Computed values

formula  space group  system  method  remark  result
CdZnGe2P4  I-4  Cd vacancy  HSE06  -  trap level Et − Ev (+1/+2) 0.36 eV; trap depth Ec − Et (+1/+2) 1.49 eV
zincblende Si0.5Ge0.5  F-43m  C–Sb defect pair (CSi–SbSi), chemically ordered alloy  r2SCAN  C_Si–Sb_Si(+1) can rearrange into a lower defect  lowest energy found at a separation of 5.55 Å relative to the nearest-neighbor pair (charge state +1) 0.06 eV
HfNb5C4  C2/m  (001) surface plane, terminated by a half layer of Nb, with Nb and C beneath  r2SCAN  -  surface energy 2.75 J/m2
Zr3GeO8  I-42m  (001) surface, ending in 2 O over ZrGe, from the bulk band edges  HSE06  -  ionization potential 8.63 eV
ordered Hf0.8Ti0.2C  I4/m  (110) surface plane, HfC-terminated, with TiC beneath and, on the other side, HfC-terminated, with HfC beneath  r2SCAN  -  average surface energy 2.70 J/m2; mean direction-averaged surface stress (tensile positive) 1.0 N/m
MgSeO4  Cmcm  Cr on Mg's site, in equilibrium with the phases into which the crystal would decompose  r2SCAN with HSE06 band edges  -  formation energy ΔEf with the Fermi level at the center of the bandgap 1.44 eV
KHgSbS3  C2/c  (111) surface plane, S-terminated, with Hg beneath  r2SCAN+rVV10  -  out-of-plane displacement of outer sulfur atoms (positive away from the slab centre) 0.06 Å
Li7TaO6  R3  Li self-interstitial (Li_i)  r2SCAN with HSE06 band edges  further charges may be stable  zero-phonon transition energy for hole capture by the q = 0 defect 4.68 eV; Franck-Condon shift dFC for capture of a hole by a center of charge 0 1.19 eV; average phonon energy ⟨ħω⟩ for hole trapping at a defect of charge 0 85 meV; lower bound on the Huang–Rhys factor S for hole capture in charge state 0 13.9; classical barrier for nonradiative hole capture in charge state 0 2.57 eV; luminescence peak if a centre of charge 0 captures a hole radiatively 3.49 eV